DFT results

## interstitial B at the coincidence interface of Al-terminated θ-CuAl2(001) with TiN(001), one solute atom per 0.72 nm², matched at 1:4 surface cells, rotated by 0°, TiN strained by 0.3% and 0.3%
GGA-PBEsol results
remark: the same calculation in r2SCAN missed its lab check; an idealized interface, with no sites tried inside the TiN
Rice-Wang ΔW$_{sep}$ per solute, solute retained on the cleaved CuAl$_{2}$ surface (< 0 embrittling): 0.33 eV